Computed values

With harmonic transition-state theory on r²SCAN+rVV10//rev-vdW-DF2, we obtain for the elementary step SiClCH3* + * → CH3* + SiCl* on Ni(111) (remark: the same calculation in rev-vdW-DF2 missed its lab check on barriers) a lg(k_fwd/s⁻¹) at 200 °C of 2.8, a lg(k_fwd/s⁻¹) at 300 °C of 4.5, a lg(k_fwd/s⁻¹) at 400 °C of 5.6 and a common logarithm of the rate constant of the back reaction in s⁻¹ per site, at 300 °C and unit coverages of 5.9.
With harmonic transition-state theory on optB88-vdW//rev-vdW-DF2, we obtain for the surface reaction AlH(CH3)2Cl* + ScCl2* ⟶ AlH(CH3)Cl* + Sc(CH3)Cl2* on the Al/Sc-terminated Al3Sc(111) slab (remark: the same calculation in rev-vdW-DF2 missed its lab check on barriers; the saddle is only one stage's, and another may be higher; the barrier may be too low, as DFT didn't follow the whole path; DFT didn't follow the whole path) a log10(kf/s⁻¹) at 200 °C, per site at unit coverages of 7.6, a log10(kf/s⁻¹) at 300 °C, per site at unit coverages of 8.3, a log10(kf/s⁻¹) at 400 °C, per site at unit coverages of 8.8 and a common logarithm of the rate constant of the back reaction in s⁻¹ per site, at 300 °C and unit coverages of 8.2.
Calculations on the elementary step CH2OH* → HCHO* + H* on the Ni-terminated (100) surface of δ-Ni2Si (axes b < a < c) with harmonic transition-state theory on r²SCAN+rVV10//rev-vdW-DF2 (remark: the same calculation in rev-vdW-DF2 missed its lab check on barriers) yield a lg(k_fwd/s⁻¹) at 200 °C of 6.2, a lg(k_fwd/s⁻¹) at 300 °C of 7.5, a lg(k_fwd/s⁻¹) at 400 °C of 8.3 and a common logarithm of the rate constant of the back reaction in s⁻¹ per site, at 300 °C and unit coverages of 5.3.
Calculations on SiFCH3* → CH3* + SiF* on Si-terminated IrSi(011) (lattice parameters b < a < c) with harmonic transition-state theory on r²SCAN+rVV10//rev-vdW-DF2 (remark: the same calculation in rev-vdW-DF2 missed its lab check on barriers) yield a lg(k_fwd/s⁻¹) at 200 °C of 3.0, a lg(k_fwd/s⁻¹) at 300 °C of 4.7, a lg(k_fwd/s⁻¹) at 400 °C of 5.9 and a common logarithm of the rate constant of the back reaction in s⁻¹ per site, at 300 °C and unit coverages of 5.9.
With harmonic transition-state theory on optB88-vdW//rev-vdW-DF2, we obtain for the breakup of surface-bound SiF2CH3 into surface-bound SiFCH3 and F fragments on (021)-oriented, Si-terminated C49 TiSi2 (crystal axes chosen so that a < c < b) (remark: the same calculation in rev-vdW-DF2 missed its lab check on barriers) a lg(k_fwd/s⁻¹) at 200 °C of 3.8, a lg(k_fwd/s⁻¹) at 300 °C of 5.4, a lg(k_fwd/s⁻¹) at 400 °C of 6.4 and a common logarithm of the rate constant of the back reaction in s⁻¹ per site, at 300 °C and unit coverages of 7.4.
Calculations on *WCl5 → *WCl4 + *Cl on t-WSi2(112) (tetragonal phase, Si-terminated) with harmonic transition-state theory on RPBE//rev-vdW-DF2 (remark: a reactant or product has no intact minimum; further bonds break past the saddle) yield a lg(k_fwd/s⁻¹) at 200 °C of 13.0, a lg(k_fwd/s⁻¹) at 300 °C of 13.1, a lg(k_fwd/s⁻¹) at 400 °C of 13.1 and a base-10 logarithm of the reactive sticking coefficient at 300 °C of 0.0.
Calculations on the elementary step HCHO* + * → CH2* + O* on θ-CuAl2(001) with Al termination with harmonic transition-state theory on RPBE//rev-vdW-DF2 yield a lg(k_fwd/s⁻¹) at 200 °C of 7.5, a lg(k_fwd/s⁻¹) at 300 °C of 8.6, a lg(k_fwd/s⁻¹) at 400 °C of 9.4, a common logarithm of the rate constant of the back reaction in s⁻¹ per site, at 300 °C and unit coverages of -6.7 and a base-10 logarithm of the reactive sticking coefficient at 300 °C of 0.0.
Calculations on the reaction CH2CH* → C2H2* + H* on Pt(111) with harmonic transition-state theory on RPBE//rev-vdW-DF2 yield a lg(k_fwd/s⁻¹) at 200 °C of 4.7, a lg(k_fwd/s⁻¹) at 300 °C of 6.2, a lg(k_fwd/s⁻¹) at 400 °C of 7.3 and a common logarithm of the rate constant of the back reaction in s⁻¹ per site, at 300 °C and unit coverages of 5.8.
With harmonic transition-state theory on optB88-vdW//rev-vdW-DF2, we obtain for C2H5* → C2H4* + H* on Rh(211) (remark: the same calculation in rev-vdW-DF2 missed its lab check on barriers) a lg(k_fwd/s⁻¹) at 200 °C of 11.1, a lg(k_fwd/s⁻¹) at 300 °C of 11.4, a lg(k_fwd/s⁻¹) at 400 °C of 11.6 and a common logarithm of the rate constant of the back reaction in s⁻¹ per site, at 300 °C and unit coverages of 7.5.
Calculations on the reaction RuO4* → RuO3* + O* on Ru(0001) precovered with 7.9 NH per nm² (1.02 nm² cell) with harmonic transition-state theory on optB88-vdW//rev-vdW-DF2 (remark: the same calculation in rev-vdW-DF2 missed its lab check on clean surfaces' barriers; the layer rearranges into a higher form than its reference, and a lower one may exist; an adsorbed state may be short-lived; may be too fast, as any rise to the separated fragments isn't counted) yield a lg(k_fwd/s⁻¹) at 200 °C of 13.0, a lg(k_fwd/s⁻¹) at 300 °C of 13.1 and a lg(k_fwd/s⁻¹) at 400 °C of 13.1.
With harmonic transition-state theory on RPBE//rev-vdW-DF2, we obtain for the surface reaction Al(C2H5)2* + IrCl(CO)3* ⟶ Al(C2H5)2Cl* + Ir(CO)3* on the Al/Ir-terminated IrAl(110) slab (remark: only an estimate, as no saddle converged) a log10(kf/s⁻¹) at 200 °C, per site at unit coverages of 13.0, a log10(kf/s⁻¹) at 300 °C, per site at unit coverages of 13.1, a log10(kf/s⁻¹) at 400 °C, per site at unit coverages of 13.1 and a common logarithm of the rate constant of the back reaction in s⁻¹ per site, at 300 °C and unit coverages of 3.8.
Calculations on CCHCHCHCCHC* dissociation into CHCCHCHCHC* and C* on Ir(111) with harmonic transition-state theory on optB88-vdW//rev-vdW-DF2 (remark: the same calculation in rev-vdW-DF2 missed its lab check on barriers) yield a lg(k_fwd/s⁻¹) at 200 °C of -2.4, a lg(k_fwd/s⁻¹) at 300 °C of 0.5, a lg(k_fwd/s⁻¹) at 400 °C of 2.5 and a common logarithm of the rate constant of the back reaction in s⁻¹ per site, at 300 °C and unit coverages of 1.3.
Calculations on the dissociation of adsorbed Al(CH3)2Cl into adsorbed Al(CH3)Cl and CH3 on mixed Al/Ni-terminated NiAl(110) precovered with 12.8 aluminum atoms per nm² (0.94 nm² of surface per periodic cell) with harmonic transition-state theory on r²SCAN+rVV10//rev-vdW-DF2 (remark: the same calculation in rev-vdW-DF2 missed its lab check on clean surfaces' barriers; may be too fast, as any rise to the separated fragments isn't counted) yield a lg(k_fwd/s⁻¹) at 200 °C of 10.7, a lg(k_fwd/s⁻¹) at 300 °C of 11.0, a lg(k_fwd/s⁻¹) at 400 °C of 11.2 and a base-10 logarithm of the reactive sticking coefficient at 300 °C of 0.0.
Calculations on the elementary step Si(CH3)(CHCH2)* + * → SiCHCH2* + CH3* on Cu(111) with harmonic transition-state theory on rev-vdW-DF2 (remark: this method missed its lab check on barriers) yield a lg(k_fwd/s⁻¹) at 200 °C of 0.3, a lg(k_fwd/s⁻¹) at 300 °C of 2.5, a lg(k_fwd/s⁻¹) at 400 °C of 4.1 and a common logarithm of the rate constant of the back reaction in s⁻¹ per site, at 300 °C and unit coverages of 9.3.
Calculations on the reaction CoCl2* + B* → CoCl* + BCl* on the Co(0001) surface with harmonic transition-state theory on rev-vdW-DF2 (remark: this method missed its lab check on barriers; the saddle is only one stage's, and another may be higher; a lower path, on which other bonds change too, may exist; DFT didn't follow the whole path) yield a log10(kf/s⁻¹) at 200 °C, per site at unit coverages of 8.2, a log10(kf/s⁻¹) at 300 °C, per site at unit coverages of 8.9, a log10(kf/s⁻¹) at 400 °C, per site at unit coverages of 9.4 and a common logarithm of the rate constant of the back reaction in s⁻¹ per site, at 300 °C and unit coverages of 6.6.
Calculations on SiH4* → SiH3* + H* on Si-terminated CoSi2(111) with 16.1 Si/nm² preadsorbed (1.12 nm² of surface per periodic cell) with harmonic transition-state theory on optB88-vdW//rev-vdW-DF2 (remark: the same calculation in rev-vdW-DF2 missed its lab check on clean surfaces' barriers) yield a lg(k_fwd/s⁻¹) at 200 °C of 4.8, a lg(k_fwd/s⁻¹) at 300 °C of 5.9, a lg(k_fwd/s⁻¹) at 400 °C of 6.7, a common logarithm of the rate constant of the back reaction in s⁻¹ per site, at 300 °C and unit coverages of -0.8 and a base-10 logarithm of the reactive sticking coefficient at 300 °C of -5.7.
Calculations on the reaction AlFI2* → AlFI* + I* on Al-terminated Al3Ta(110) with harmonic transition-state theory on r²SCAN+rVV10//rev-vdW-DF2 (remark: the same calculation in rev-vdW-DF2 missed its lab check on barriers) yield a lg(k_fwd/s⁻¹) at 200 °C of 6.7, a lg(k_fwd/s⁻¹) at 300 °C of 7.7, a lg(k_fwd/s⁻¹) at 400 °C of 8.4, a common logarithm of the rate constant of the back reaction in s⁻¹ per site, at 300 °C and unit coverages of 12.2 and a base-10 logarithm of the reactive sticking coefficient at 300 °C of 0.0.
Calculations on the conversion of surface-bound cyclo[C(CH3)(SiH3)CHCHCHCH] to surface-bound cyclo[C(CH3)(SiH2)CHCHCHCH] and one hydrogen adatom on the scandium/silicon-terminated (010) face of ScSi (cell edges c < a < b) with harmonic transition-state theory on r²SCAN+rVV10//rev-vdW-DF2 (remark: the same calculation in rev-vdW-DF2 missed its lab check on barriers; the program warned about an electronic state; it probably has a faster way to split) yield a lg(k_fwd/s⁻¹) at 200 °C of 10.0, a lg(k_fwd/s⁻¹) at 300 °C of 10.6, a lg(k_fwd/s⁻¹) at 400 °C of 11.1, a common logarithm of the rate constant of the back reaction in s⁻¹ per site, at 300 °C and unit coverages of 9.0 and a base-10 logarithm of the reactive sticking coefficient at 300 °C of 0.0.
With harmonic transition-state theory on r²SCAN+rVV10//rev-vdW-DF2, we obtain for HCHO* → CH2* + O* on Mo(110) (remark: the same calculation in rev-vdW-DF2 missed its lab check on barriers) a lg(k_fwd/s⁻¹) at 200 °C of 8.7, a lg(k_fwd/s⁻¹) at 300 °C of 9.5, a lg(k_fwd/s⁻¹) at 400 °C of 10.1, a common logarithm of the rate constant of the back reaction in s⁻¹ per site, at 300 °C and unit coverages of -6.6 and a base-10 logarithm of the reactive sticking coefficient at 300 °C of 0.0.
Calculations on the reaction Ti(CH3)Cp2* → TiCp2* + CH3* on Al-terminated Al3Ti(110) with harmonic transition-state theory on r²SCAN+rVV10//rev-vdW-DF2 (remark: the same calculation in rev-vdW-DF2 missed its lab check on barriers; only an estimate, as no saddle converged) yield a lg(k_fwd/s⁻¹) at 200 °C of 11.8, a lg(k_fwd/s⁻¹) at 300 °C of 12.0 and a lg(k_fwd/s⁻¹) at 400 °C of 12.1.
Calculations on the reaction Si3H8* → SiH3SiH2SiH2* + H* on Si-terminated Mo3Si(110) with harmonic transition-state theory on rev-vdW-DF2 (remark: this method missed its lab check on barriers; it probably has a faster way to split) yield a lg(k_fwd/s⁻¹) at 200 °C of 11.9, a lg(k_fwd/s⁻¹) at 300 °C of 12.2, a lg(k_fwd/s⁻¹) at 400 °C of 12.4 and a base-10 logarithm of the reactive sticking coefficient at 300 °C of 0.0.
Calculations on the dissociation of adsorbed CH3CHCH2 into adsorbed CH2CHCH2 and H on the Al/Rh-terminated RhAl(110) surface with harmonic transition-state theory on rev-vdW-DF2 (remark: this method missed its lab check on barriers) yield a lg(k_fwd/s⁻¹) at 200 °C of 6.9, a lg(k_fwd/s⁻¹) at 300 °C of 7.9, a lg(k_fwd/s⁻¹) at 400 °C of 8.6, a common logarithm of the rate constant of the back reaction in s⁻¹ per site, at 300 °C and unit coverages of 6.1 and a base-10 logarithm of the reactive sticking coefficient at 300 °C of -0.8.
With harmonic transition-state theory on optB88-vdW//rev-vdW-DF2, we obtain for RuH2(PF3)4(a) → RuH(PF3)4(a) + H(a) on the (110) face of CsCl-prototype RuSi terminated by both Ru and Si (remark: the same calculation in rev-vdW-DF2 missed its lab check on barriers) a lg(k_fwd/s⁻¹) at 200 °C of 9.8, a lg(k_fwd/s⁻¹) at 300 °C of 10.4, a lg(k_fwd/s⁻¹) at 400 °C of 10.7, a common logarithm of the rate constant of the back reaction in s⁻¹ per site, at 300 °C and unit coverages of 9.2 and a base-10 logarithm of the reactive sticking coefficient at 300 °C of -0.4.
With harmonic transition-state theory on RPBE//rev-vdW-DF2, we obtain for the elementary step SiI2OCH3* + * → CH3O* + SiI2* on Si-terminated NbSi2(10-12) a lg(k_fwd/s⁻¹) at 200 °C of 11.6, a lg(k_fwd/s⁻¹) at 300 °C of 11.8 and a lg(k_fwd/s⁻¹) at 400 °C of 11.9.
Calculations on PO* → O* + P* on the Si-terminated PtSi(011) surface (b < a < c setting) with harmonic transition-state theory on r²SCAN+rVV10//rev-vdW-DF2 (remark: the same calculation in rev-vdW-DF2 missed its lab check on barriers) yield a lg(k_fwd/s⁻¹) at 200 °C of 1.0, a lg(k_fwd/s⁻¹) at 300 °C of 3.2 and a lg(k_fwd/s⁻¹) at 400 °C of 4.7.
Calculations on Al(Me-amd)(CH3)* → Al(CH3)* + Me-amd* on Al/Co-terminated CoAl(110) (Me-amd: N,N'-dimethylacetamidinate) with harmonic transition-state theory on optB88-vdW//rev-vdW-DF2 (remark: the same calculation in rev-vdW-DF2 missed its lab check on barriers) yield a lg(k_fwd/s⁻¹) at 200 °C of 9.2, a lg(k_fwd/s⁻¹) at 300 °C of 9.5, a lg(k_fwd/s⁻¹) at 400 °C of 9.8 and a common logarithm of the rate constant of the back reaction in s⁻¹ per site, at 300 °C and unit coverages of 8.7.
Calculations on the elementary step CH3C(CH3)NCHCH* + * → CH3CCH3* + CHCHN* on Si-terminated NiSi2(111) with harmonic transition-state theory on optB88-vdW//rev-vdW-DF2 (remark: the same calculation in rev-vdW-DF2 missed its lab check on barriers) yield a lg(k_fwd/s⁻¹) at 200 °C of 8.2, a lg(k_fwd/s⁻¹) at 300 °C of 9.2, a lg(k_fwd/s⁻¹) at 400 °C of 10.0 and a common logarithm of the rate constant of the back reaction in s⁻¹ per site, at 300 °C and unit coverages of 10.7.
With harmonic transition-state theory on r²SCAN+rVV10//rev-vdW-DF2, we obtain for the reaction Ta(HN(CH3)2)(N(CH3)2)2(NH2)* → Ta(N(CH3)2)2(NH2)* + HN(CH3)2* on N-terminated ε-TaN(10-11) (remark: the same calculation in rev-vdW-DF2 missed its lab check on barriers) a lg(k_fwd/s⁻¹) at 200 °C of 8.8, a lg(k_fwd/s⁻¹) at 300 °C of 9.6, a lg(k_fwd/s⁻¹) at 400 °C of 10.2 and a common logarithm of the rate constant of the back reaction in s⁻¹ per site, at 300 °C and unit coverages of -2.6.
Calculations on the ALD surface step Ti(CH3)* + H* → Ti* + CH4* on the N/Ti-terminated TiN(100) slab with harmonic transition-state theory on RPBE//rev-vdW-DF2 (remark: the saddle is only one stage's, and another may be higher; a lower minimum lies just before the saddle; DFT didn't follow the whole path) yield a log10(kf/s⁻¹) at 200 °C, per site at unit coverages of 12.5, a log10(kf/s⁻¹) at 300 °C, per site at unit coverages of 12.7 and a log10(kf/s⁻¹) at 400 °C, per site at unit coverages of 12.8.
With harmonic transition-state theory on RPBE//rev-vdW-DF2, we obtain for the reaction BN* → B* + N* on Si-terminated TaSi2(10-12) a lg(k_fwd/s⁻¹) at 200 °C of 3.8, a lg(k_fwd/s⁻¹) at 300 °C of 5.4 and a lg(k_fwd/s⁻¹) at 400 °C of 6.5.
With harmonic transition-state theory on r²SCAN+rVV10//rev-vdW-DF2, we obtain for the reaction Si3H8* → SiH3SiH2* + SiH3* on Si-terminated tetragonal MoSi2(112) (remark: the same calculation in rev-vdW-DF2 missed its lab check on barriers) a lg(k_fwd/s⁻¹) at 200 °C of 6.9, a lg(k_fwd/s⁻¹) at 300 °C of 7.8, a lg(k_fwd/s⁻¹) at 400 °C of 8.4, a common logarithm of the rate constant of the back reaction in s⁻¹ per site, at 300 °C and unit coverages of -5.0 and a base-10 logarithm of the reactive sticking coefficient at 300 °C of -4.4.
Calculations on the reaction BBB* → B2* + B* on Si-terminated MnP-type RhSi(011) (axes b < a < c) with harmonic transition-state theory on RPBE//rev-vdW-DF2 yield a lg(k_fwd/s⁻¹) at 200 °C of 2.3, a lg(k_fwd/s⁻¹) at 300 °C of 4.1, a lg(k_fwd/s⁻¹) at 400 °C of 5.4 and a common logarithm of the rate constant of the back reaction in s⁻¹ per site, at 300 °C and unit coverages of 11.3.